DFT results

1. AuIn5Sb6 (C222, #21): PET-MAD-S 1.6 (machine-learned potential) lowest optical phonon at the zone centre (negative if imaginary) 34.69 cm⁻¹
2. Al3Ga2N4P (I-4m2, #119): PET-OMAD-S (machine-learned potential) lowest optical phonon at the zone centre (negative if imaginary) 101.0 cm⁻¹
3. Zn3Pb2Mg2S7 (Cm, #8): AM05 mean electron mass 0.79 m_e
4. Pb2CaO5 (C2/c, #15): PBEsol+D3 mean electron mass 0.19 m_e
5. YTeF (P63/mmc), +2.4% uniaxial strain along [11-20]: HSE06 hybrid DFT mean transverse strain -0.699 %
6. IrBaF6 (R-3m, #166), uniaxial [11-20] strain of -1.5%: DFT (PBEsol) computed band gap 0.00 eV
7. Al3ScBN5 (Cm, #8): SCAN (remark: doubtful: it includes the strain energy of another functional's geometry) energy of formation -1.42 eV/atom
8. hexagonal Sb2Te (P-3m1, #164): HSE06+D3(BJ) density of states within about 0.2 eV of the Fermi level 0.074 states/eV per atom